DFT results

## argutite (germanium dioxide), (110) face
G0W0@r²SCAN, with the vacuum from r²SCAN results
ionisation energy by G0W0: 9.90 eV
electron affinity by G0W0: 5.50 eV

## weberite calcium pyroantimonate(100) surface
G0W0@r²SCAN, with the vacuum from r²SCAN results
ionisation energy by G0W0: 7.71 eV
electron affinity by G0W0: 3.15 eV